DFT results

## hcp gold (P6_3/mmc)
DFT-r2SCAN results
resistivity from phonons at 300 K (in the basal plane): 3.303 μΩ cm
resistivity from phonons at 300 K (along c): 3.746 μΩ cm
electron-phonon coupling constant λ: 0.251
electrons' mean free path at 300 K: 25.32 nm
lab value: Au (Fm-3m): electron–phonon coupling constant 0.13 (femtosecond pump-probe reflectivity); Au (fcc, Fm-3m): resistivity 2.2 μΩ cm (300 K), resistivity 2.4 μΩ cm (293 K)

## TiNi2Ga (P4/mmm)
DFT-r2SCAN results
resistivity from phonons at 300 K (in the basal plane): 76.12 μΩ cm
resistivity from phonons at 300 K (along c): 73.85 μΩ cm
electron-phonon coupling constant λ: 1.149
electrons' mean free path at 300 K: 2.438 nm

## AuCu5Sn2 (I4/mmm), on the lattice of AuCu5Ga2
DFT-PBEsol results
resistivity from phonons at 300 K (in the basal plane): 4.558 μΩ cm
resistivity from phonons at 300 K (along c): 4.919 μΩ cm
electron-phonon coupling constant λ: 0.224
electrons' mean free path at 300 K: 19.31 nm

## yttrium dialuminide (P6_3/mmc)
DFT-r2SCAN results
resistivity from phonons at 300 K (in the basal plane): 27.54 μΩ cm
resistivity from phonons at 300 K (along c): 23.16 μΩ cm
electron-phonon coupling constant λ: 0.364
electrons' mean free path at 300 K: 6.810 nm

## Zr3Rh2In3 (P-62m)
DFT-r2SCAN results
resistivity from phonons at 300 K (in the basal plane): 50.96 μΩ cm
resistivity from phonons at 300 K (along c): 15.02 μΩ cm
electron-phonon coupling constant λ: 0.294
electrons' mean free path at 300 K: 8.262 nm

## Sc4ZrN4 (I4/m)
DFT-r2SCAN results
resistivity from phonons at 300 K (in the basal plane): 23.59 μΩ cm
resistivity from phonons at 300 K (along c): 38.77 μΩ cm
electron-phonon coupling constant λ: 0.283
electrons' mean free path at 300 K: 8.673 nm

## TiTa2Ru (I4/mmm)
DFT-r2SCAN results
resistivity from phonons at 300 K (in the basal plane): 13.69 μΩ cm
resistivity from phonons at 300 K (along c): 40.30 μΩ cm
electron-phonon coupling constant λ: 0.406
electrons' mean free path at 300 K: 6.567 nm

## Zr4Mo (I4/m), on the lattice of Ti4Mo
DFT-PBEsol results
resistivity from phonons at 300 K (in the basal plane): 32.05 μΩ cm
resistivity from phonons at 300 K (along c): 23.51 μΩ cm
electron-phonon coupling constant λ: 1.014
electrons' mean free path at 300 K: 2.668 nm

## Mo2H (I4_1/amd)
DFT-r2SCAN results
remark: doubtful
resistivity from phonons at 300 K (in the basal plane): 83.61 μΩ cm
resistivity from phonons at 300 K (along c): 98.60 μΩ cm
electron-phonon coupling constant λ: 2.131
electrons' mean free path at 300 K: 1.202 nm

## PdCu6Zn (P4/mmm)
DFT-r2SCAN results
resistivity from phonons at 300 K (in the basal plane): 4.028 μΩ cm
resistivity from phonons at 300 K (along c): 3.472 μΩ cm
electron-phonon coupling constant λ: 0.163
electrons' mean free path at 300 K: 24.43 nm

## NiCu2 (P-3m1)
DFT-r2SCAN results
resistivity from phonons at 300 K (in the basal plane): 3.104 μΩ cm
resistivity from phonons at 300 K (along c): 3.038 μΩ cm
electron-phonon coupling constant λ: 0.115
electrons' mean free path at 300 K: 28.04 nm

## Nb2PtAl3 (P6_3/mmc)
DFT-r2SCAN results
resistivity from phonons at 300 K (in the basal plane): 31.22 μΩ cm
resistivity from phonons at 300 K (along c): 9.083 μΩ cm
electron-phonon coupling constant λ: 0.130
electrons' mean free path at 300 K: 16.94 nm

## TaWMo2N4 (P-3m1), at 12 GPa
DFT-PBEsol results
resistivity from phonons at 300 K (in the basal plane): 9.127 μΩ cm
resistivity from phonons at 300 K (along c): 40.62 μΩ cm
electron-phonon coupling constant λ: 0.566
electrons' mean free path at 300 K: 7.096 nm

## SrCu2P (I-4m2)
DFT-r2SCAN results
resistivity from phonons at 300 K (in the basal plane): 70.52 μΩ cm
resistivity from phonons at 300 K (along c): 57.42 μΩ cm
electron-phonon coupling constant λ: 0.703
electrons' mean free path at 300 K: 3.573 nm

## SrMgZnIn2 (I-4m2)
DFT-r2SCAN results
resistivity from phonons at 300 K (in the basal plane): 20.49 μΩ cm
resistivity from phonons at 300 K (along c): 16.75 μΩ cm
electron-phonon coupling constant λ: 0.469
electrons' mean free path at 300 K: 8.224 nm

## B3N2As (P3m1), at 6 GPa
DFT-PBEsol results
resistivity from phonons at 300 K (in the basal plane): 13.48 μΩ cm
resistivity from phonons at 300 K (along c): 23.95 μΩ cm
electron-phonon coupling constant λ: 0.437
electrons' mean free path at 300 K: 11.31 nm